1. rhombohedral Ca1 Mo1 O6 Sc2 (R3), hydrogen substitutional on oxygen (4-fold site), substituted fraction x = 1/24: HISS (remark: doubtful) calculated maximum bandgap in the neighbourhood of the Fermi energy 2.594 eV
2. monoclinic Cd3 O7 Zn4 (Cm): DFT-HSE06 calculated maximum bandgap in the neighbourhood of the Fermi energy 1.603 eV, calculated energy gap between occupied and unoccupied states 1.603 eV